DFT results

| crystal | case | functional | remark | lower bound on the orders of magnitude by which uptake is faster on Cu(111) than on Al2O3 at 150 °C | lower bound on the orders of magnitude by which uptake is faster on Cu(111) than on Al2O3 at 250 °C | lower bound on the orders of magnitude by which uptake is faster on Cu(111) than on Al2O3 at 350 °C | upper bound of log_10(r_Cu(111)/r_Al2O3), r = uptake rate, at 150 °C | upper bound of log_10(r_Cu(111)/r_Al2O3), r = uptake rate, at 250 °C | upper bound of log_10(r_Cu(111)/r_Al2O3), r = uptake rate, at 350 °C |
|---|---|---|---|---|---|---|---|---|---|
| bare Cu(111) versus amorphous Al2O3 with 7.2 OH per nm² | initial uptake of bis(cyclopentadienyl)dimethylhafnium with no inhibitor, precursor at 10 Pa | transition-state theory on optB88-vdW//r2SCAN+rVV10 (no better than guessing on published processes) | r2SCAN+rVV10 missed its lab check on sticking probabilities; first steps on ideal surfaces, not a film's selectivity; one patch of a glass that a learned potential made; the limits are for a further step that takes 1 s or no time; the slab has a lower form; this approach missed its lab check on selectivity; uptake on Cu(111) may be too high | -11.8 | -10.9 | -9.8 | -6.1 | -6.0 | -5.7 |